Calculated properties

Within B3LYP, rhodochrosite (manganese carbonate) (space group R-3c) is found to have a calculated band-gap energy of 5.46 eV.
Within PBEsol with ACBN0's U's, hexagonal sodium antimonide (on the r2SCAN+rVV10 structure) (remark: with no U on a p shell) is found to have a calculated band-gap energy of 0.43 eV. In the lab, Na3Sb (P63/mmc) shows a band gap of 1.1 eV (hexagonal, n-type photocathode).
SmPO4 (space group P21/c) was studied in HSE06 hybrid DFT (remark: 4f levels left out), where its calculated band-gap energy equals 7.59 eV.
B2 thallium bromide (on the r2SCAN+rVV10 structure) was studied in mTASK, where its calculated band-gap energy equals 3.79 eV. Measurements on it find a band gap of 2.8 eV.